{"formula": "V₄MoSn", "sg": "#38", "xc": "DFT (PBEsol)", "calculated electronic band gap [eV]": 0.00}
{"formula": "MgSnSi₂O₇", "sg": "#5", "case": "substitutional gallium impurity at the silicon site, 1 of 6 replaced", "xc": "r2SCAN meta-GGA", "substitutional energy [eV]": 5.75}
{"formula": "Nb₄VMn₅(110)", "sg": "#123", "case": "6.3 Å thin film", "xc": "r2SCAN meta-GGA", "remark": "doubtful", "work function [eV]": 4.41}
{"formula": "Ca₄Au₅In", "sg": "#123", "xc": "PET-MAD-S 1.6 (machine-learned potential)", "cell volume per atom [Å^3/atom]": 22.9}
{"formula": "L21 MnFe₂Si", "case": "substitutional yttrium impurity at the manganese site, 1 of 8 replaced", "xc": "r2SCAN meta-GGA", "cell parameter a [Å]": 5.639, "average bond length at the dopant site (8 nearest neighbors) [Å]": 2.560, "per-atom volume change ΔV/V_0 [%]": 5.037}
{"formula": "ordered In₀.₇₅Ga₀.₂₅As", "sg": "#25", "case": "substitutional aluminum impurity at the indium site (site 2 of 2), 1 of 12 replaced", "xc": "r²SCAN+rVV10+SOC", "remark": "doubtful: it includes the strain energy of another functional's geometry", "substitutional energy [eV]": -0.45}
{"formula": "Al5Ge", "sg": "Cmmm", "case": "neutral Ge-on-Al antisite (site 3 of 3), 36-atom cell, Al-rich", "xc": "DFT-LDA", "remark": "doubtful: it includes the strain energy of another functional's geometry", "energy of formation [eV]": -0.03}
{"formula": "Cr₃GeC", "sg": "#63", "case": "substitutional indium impurity at the germanium site, 1 of 6 replaced", "xc": "DFT (PBEsol)", "remark": "doubtful", "net magnetic moment of the simulation cell (spin only) [Bohr magnetons]": 3.042}
{"formula": "MoFe₂Pt₃(110)", "sg": "#123", "case": "5.7 Å thin film", "xc": "DFT (PBEsol)", "average DOS within approximately ±0.2 eV of the Fermi level [states/eV per atom]": 1.010, "spin polarisation in the vicinity of the Fermi level [%]": -37.01, "largest single-site spin moment (m_max) [Bohr magnetons]": 3.165}
{"formula": "SrLa₂Ag", "sg": "#99", "case": "substitutional yttrium impurity at the strontium site, 1 of 8 replaced", "xc": "r²SCAN+SOC", "substitutional energy [eV]": 0.14}
{"formula": "RbSnSe2S", "sg": "P-1", "case": "P substituting for Se (5-fold site), 1 in 12", "xc": "r2SCAN meta-GGA", "substitutional energy [eV]": 1.14}
{"formula": "RbGaP(010)", "sg": "#12", "case": "4.0 Å thin film", "xc": "DFT (PBEsol)", "electron affinity χ [eV]": 1.61}
{"formula": "La₂RhSe(11-20)", "sg": "#166", "case": "4.1 Å thin film", "xc": "r²SCAN+SOC", "work function [eV]": 2.86}
{"formula": "GaGe₂Sb", "sg": "#122", "case": "neutral gallium antisite on the germanium site, relative to the pure elements, supercell of 32 atoms", "xc": "SevenNet-0 (machine-learned potential)", "energy of formation [eV]": 0.06}
{"formula": "TaPt₂Se₃Te₃", "sg": "#8", "xc": "r2SCAN meta-GGA", "cell parameter a [Å]": 19.16, "unit-cell edge length b [Å]": 3.781, "lattice constant c [Å]": 6.600, "density [g cm⁻³]": 8.274, "mean NN distance [Å]": 2.577, "β (conventional cell) [deg]": 90.37}
{"formula": "Co₂Sb₃(10-11)", "sg": "#167", "case": "10.5 Å thin film", "xc": "DFT (PBEsol)", "average DOS within approximately ±0.2 eV of the Fermi level [states/eV per atom]": 0.889}